Simulation summary

Crystal  Symmetry  Functional  Result
Bi4SiSe7  P-3m1  r2SCAN  r²SCAN energy gap without spin-orbit interaction 0.62 eV
NiMg3O4  Cmmm, #65  r2SCAN+U  Weiss temperature θ_W 0.24 K
PuLiOSe  P4/nmm, #129  r2SCAN  net magnetization 1.25 μB/atom
NpBiRb2Se4  P2/m, #10  r2SCAN+rVV10  minimum Np–Se interatomic distance 2.96 Å; minimum Bi–Se interatomic distance 2.97 Å; minimum Rb–Se interatomic distance 3.41 Å